| Compound | System | Functional | Remark | ⁹¹Zr anisotropic hyperfine coupling constant b (A∥ = a + 2b) [MHz] |
|---|---|---|---|---|
| monoclinic ZrO₂ | interstitial Zr, charge -1, spin 1/2, about C1 symmetry, nucleus: Zr with 7 O at 2.04 to 2.34 Å, 4.19 Å from the atom with the most spin | PBEsol on HSE06 geometries | hardly checked against measurements for such a metal; the orbital term is left out, and may be large; the isotropic part lacks core polarization | 0.62 |